Computed values

a (1 0 0)-oriented Hg₂Zn₃S₄Se surface (space group I4̄m2, No. 119) (slab thickness = 7.9 Å) was studied in r²SCAN+D3(BJ)-ATM+SOC (remark: doubtful: it includes the strain energy of another functional's geometry), where its specific surface energy equals 0.47 J m⁻². Within DFT-HSE06, the (10-10) surface of Hf6GaBi2 (space group P-62m) (13.1 Å film) is found to have a vacuum work function of 3.75 eV. S incorporated on the O sublattice (S_{O}) in double perovskite Sr₂CoNbO₆ (space group Fm3̄m, No. 225) (site fraction 1/24) was studied in DD-RSH-CAM, where its theoretical largest spacing between adjacent energy levels near the Fermi level equals 4.227 eV and its theoretical ε(lowest unoccupied) − ε(highest occupied) equals 4.227 eV. Within r²SCAN+rVV10, tetradymite-type Sb₂SeTe₂ is found to have an a-axis lattice constant of 4.204 Å and a lattice parameter c of 30.56 Å. Experimentally, Sb2SeTe2 (R-3m) has a = 4.188, c = 29.937 Å (tetradymite type). Within DFT-HSE06, PrPd₂Si₂ (space group I4/mmm, No. 139) (remark: not the ground state) is found to have a net magnetization of 0.41 Bohr magnetons per atom. Ga₂Al₂NP₃ (space group R3m, No. 160) was studied in DFT-PBEsol, where its enthalpy of formation equals -0.48 eV atom⁻¹. Within DFT-HSE06, a (1 1 0)-oriented ordered Ba₀.₈Sr₀.₂Au surface (space group P4/mmm, No. 123) (slab thickness = 8.3 Å) is found to have a density of states N(E) averaged over approximately EF ± 0.2 eV of 0.745 states/eV per atom. Within DFT-r2SCAN, CsRbTe (space group P4/nmm) is found to have a volume of 56.0 Å³ per atom. Ti₁₀PdSb₅ (space group C2, No. 5) was studied in DFT-r2SCAN, where its a-axis lattice constant equals 11.74 Å, its lattice parameter b equals 10.49 Å and its lattice parameter c equals 5.267 Å. a (1 0 0)-oriented YB₂C surface (space group Pbam, No. 55) (slab thickness = 10.0 Å) was studied in HSE12s, where its density of states N(E) averaged over approximately EF ± 0.2 eV equals 0.173 states/eV per atom. Within DFT-PBEsol, VPtGa (space group I4mm) is found to have a density of states N(E) averaged over approximately EF ± 0.2 eV of 0.818 states/eV per atom and a Fermi velocity averaged over the Fermi surface of 2.334 10⁵ m/s. Within SevenNet-l3i5+D3(BJ) (machine-learned potential), a 2D sheet of V₂O₅ (space group P2₁/c, No. 14) (number of layers: 2) is found to have a cleaving energy of 0.37 J m⁻². Ca₃RhCu (space group Pmmn, No. 59) was studied in GAM (remark: doubtful: it relaxed to a cell whose proportions differ from the given one's by over 8%), where its volume equals 26.7 Å³ per atom. CaPbO₃ (space group Pnma, No. 62) was studied in DFT-PBEsol, where its enthalpy of formation equals -1.82 eV atom⁻¹. Within DFT-r2SCAN, the (100) surface of Zr2Pt2Ga (space group C2/c) (17.7 Å film) is found to have a density of states N(E) averaged over approximately EF ± 0.2 eV of 0.732 states/eV per atom. Within HSEsol, a (112̄0)-oriented V₂AlN surface (space group P6₃/mmc, No. 194) (slab thickness = 5.7 Å) is found to have a density of states N(E) averaged over approximately EF ± 0.2 eV of 0.489 states/eV per atom. Within DFT-HSE06, a (112̄0)-oriented Sc₂BiS surface (space group R3̄m, No. 166) (slab thickness = 3.8 Å) is found to have a theoretical bandgap energy of 0.00 eV. Within optPBE-vdW, a (101̄1)-oriented MgZn₂N₂ surface (space group P3̄m1, No. 164) (slab thickness = 12.8 Å) (remark: doubtful: it includes the strain energy of another functional's geometry) is found to have a specific surface energy of 0.94 J m⁻². Within MACE-MPA-0 (machine-learned potential), MoRh₂Cu (space group I4/mmm, No. 139) is found to have a Voigt–Reuss–Hill shear modulus of 105.3 GPa, a Hill-averaged Young's modulus of 276.1 GPa, a C11 of 341.6 GPa, a C12 of 207.7 GPa, a C13 of 195.7 GPa and a C33 of 306.8 GPa. Within HSE12, a (1 0 0)-oriented NaO₂Cl surface (space group C2/c, No. 15) (slab thickness = 5.8 Å) is found to have a CBM depth below vacuum of 1.10 eV. Within rVV10, NbVI₆ (space group P3̄1m, No. 162) (remark: doubtful: the moment doesn't fit the electron count, so bands are partly filled on this k-mesh) is found to have a density of states N(E) averaged over approximately EF ± 0.4 eV of 0.678 states/eV per atom, a spin polarization near the Fermi level of 60.61 % and a maximum spin magnetic moment on a single atom of 2.206 μB. Neutral interstitial O (Oᵢ) in SrPtIn₄ (space group P2₁/m, No. 11) (relative to the pure elements, supercell of 24 atoms) was studied in SevenNet-l3i5 (machine-learned potential), where its formation energy equals -2.63 eV. Co₄CuAl₅ (space group C2/m, No. 12) was studied in DFT-r2SCAN, where its volume equals 11.6 Å³ per atom. Within SevenNet-0 (machine-learned potential), the neutral Pt vacancy (V_{Pt}) in Hf₂Pt₃Ni₃ (space group P6₃/mmc, No. 194) (relative to the pure elements, supercell of 48 atoms) is found to have a formation energy of 1.98 eV. Within DFT (LDA), F incorporated on the O sublattice (F_{O}) (next to 2 Ti and 1 W) in WTiO₄ (space group I4̄m2, No. 119) (with 5% fluorine) is found to have a density of states N(E) averaged over approximately EF ± 0.4 eV of 0.267 states/eV per atom. Within DFT-PBEsol, neutral Co on the Ni site (Co_{Ni}) (site 3 of 3) in Fe₃Co₄Ni₅ (space group P4̄m2, No. 115) (relative to the pure elements, supercell of 48 atoms) is found to have a formation energy of 0.17 eV. Neutral Ir on the Hf site (Ir_{Hf}) in HfIr₃B₄ (space group P6₃/m, No. 176) (relative to the pure elements, supercell of 32 atoms) was studied in MS1 (remark: doubtful: it includes the strain energy of another functional's geometry), where its formation energy equals 4.64 eV. a (1 0 0)-oriented Mg₂CdSe₂Te surface (space group Cmc2₁, No. 36) (slab thickness = 13.0 Å) was studied in HSEsol, where its theoretical bandgap energy equals 2.99 eV. Within DFT-HSE06, Ge incorporated on the Ga sublattice (Ge_{Ga}) in GaAl₂BN₄ (space group I4̄, No. 82) (site fraction 1/5) (remark: doubtful) is found to have a cell spin magnetic moment of 0.000 μB and a maximum spin magnetic moment on a single atom of 0.000 μB. The (100) surface of Zn6S5Te (space group C2) (17.4 Å film) was studied in DFT-HSE06, where its CBM depth below vacuum equals 3.41 eV. Within HISS, a (1 0 1)-oriented CaNi₂Cu₄ surface (space group I4/mmm, No. 139) (slab thickness = 3.8 Å) is found to have a theoretical bandgap energy of 0.00 eV. Fe₄CoAl (space group P4/mmm, No. 123) was studied in DFT-r2SCAN, where its net magnetization equals 2.02 Bohr magnetons per atom.